First-principles data

HISS run on complex of one oxygen vacancy and 2 hydrogen atoms near the a-HfO2/a-SiO2 interface, in the amorphous SiO2, 1.5 Å away from interface 1 (remark: one site in one model; includes a wider rearrangement of the stack; the same calculation in HSE06 missed its lab check) finished: (+2/0) charge transition level above the a-HfO2 VBM = 3.78 eV
HSE run on complex of one oxygen vacancy and 2 hydrogen atoms near the a-HfO2/a-Al2O3 interface, in the amorphous Al2O3, 0.1 Å away from interface 1 (remark: one site in one model; the passivant doesn't stay bonded at the defect; the defect moves or rebonds away from this site; a nearby site is lower; a lower state of another sort isn't counted; its depth differs with its charge; this method missed its lab check) finished: (+4/+2) charge transition level above the a-HfO2 VBM = 3.33 eV